{"compound": "an extra Ni atom in amorphous MgAl2O4", "system": "charge 0, mean over cells", "method": "r²SCAN", "remark": "a learned potential made the glass", "Bader charge of Ni (at the start of migration) [e]": -0.04, "net spin moment (at the start of migration) [μB]": 0.0, "distance from Ni to its nearest atom (at the start of migration) [Å]": 1.86, "strain energy of the glass (at the start of migration) [eV]": 0.84}
{"compound": "Ni_i in amorphous La2Hf2O7", "system": "q = +2, average of the lowest-energy sites of the cells", "method": "r²SCAN", "remark": "a learned potential made the glass", "Bader charge of Ni [e]": 1.18, "net spin moment [μB]": 2}
{"compound": "an extra Ni atom in amorphous SiOCN with 11% H", "system": "charge 0, mean over cells", "method": "r²SCAN", "remark": "the glass is a bond-switching model", "Bader charge of Ni (at the start of migration) [e]": -0.02, "net spin moment (at the start of migration) [μB]": 0.0, "distance from Ni to its nearest atom (at the start of migration) [Å]": 1.88, "strain energy of the glass (at the start of migration) [eV]": 1.93}
{"compound": "Ni_i in amorphous ZrO2", "system": "q = 0, mean over supercells", "method": "r²SCAN", "remark": "a learned potential made the glass", "Bader charge of Ni (at the start of migration) [e]": 0.24, "net spin moment (at the start of migration) [μB]": 0.0, "distance from Ni to its nearest atom (at the start of migration) [Å]": 1.85, "strain energy of the glass (at the start of migration) [eV]": 0.96}